DFT results

r2SCAN+rVV10 gives an isolated slab with 5 metal-atom layers built from bulk P42/nmc Hf<sub>0.5</sub>Zr<sub>0.5</sub>O<sub>2</sub> in the (101) orientation (Miller indices referred to a 3.6 × 3.6 × 5.2 Å cell, alternating Hf and Zr planes, under -1.5% biaxial strain, clean surfaces) (remark: not checked against measurements) a normal stress along the film's 7.05 Å in-plane cell edge for bulk material under identical strain (compression negative) of -3.31 GPa, an in-plane normal stress of the equally strained bulk transverse to the 7.05 Å lattice vector (positive in tension) of -1.50 GPa, an abs(σ<sub>xy</sub>) of the bulk at equal strain (x ∥ 7.05 Å cell edge, xy = film plane) of 0.00 GPa, a longitudinal surface stress along the 7.05 Å edge of the surface cell (negative if compressive) of 4.85 N/m, a surface stress perpendicular to the 7.05 Å cell edge (tensile positive) of 4.14 N/m and a shear surface stress along the 7.05 Å cell edge (absolute value) of 0.03 N/m.